bixbyite In2O3, nearest-neighbor H_{i}–C_{O} pair, charge 0, spin 1/2, about C1 symmetry, nucleus: In with 5 O at 2.15 to 2.26 Å, 1 C at 2.16 Å and 1 H at 2.41 Å, 2.16 Å from the atom with the most spin
functional: r2SCAN on HSE06 geometries
remark: this charge is never the stable one
quadrupolar coupling constant CQ of ¹¹⁵In: -294 MHz
integrated spin magnetization in the atom's Voronoi volume: 0.010 electrons